LDA predicts that double perovskite EuBa2SbO6 has an a-axis length of 8.396 Å. Experimentally, it has a = 8.489 Å. HSEsol predicts that zinc-blende AlAs (F-43m) has an a-axis length of 5.652 Å. Experiment gives it a = 5.66 Å (cubic, single crystal, 300 K).